Calculated properties

## 4H-SiC (space group P63mc), Sc on Si's site, 4H polytype, quasi-cubic (k) Si site, charge -1
r2SCAN results
on-site force constant of Sc along the softest direction: 17.6 eV/Å²
Sc self-force constant in the principal direction of intermediate stiffness: 21.9 eV/Å²
on-site force constant of Sc along the stiffest direction: 21.9 eV/Å²

## indium gallium zinc oxide (space group No. 160), scandium on the indium site, ordered structure, neutral charge state
PBEsol results
on-site force constant of Sc along the softest direction: 7.5 eV/Å²
Sc self-force constant in the principal direction of intermediate stiffness: 14.5 eV/Å²
on-site force constant of Sc along the stiffest direction: 14.5 eV/Å²

## silicon-I, scandium substitutional, q = +1, Sc displaced from the lattice site after relaxation
r2SCAN results
remark: rough, as its electronic state depends on the k-points; rough, as an atom is too loosely held to be harmonic; sensitive to a small gap between the defect's levels
on-site force constant of Sc along the softest direction: 4.7 eV/Å²
Sc self-force constant in the principal direction of intermediate stiffness: 6.2 eV/Å²
on-site force constant of Sc along the stiffest direction: 11.9 eV/Å²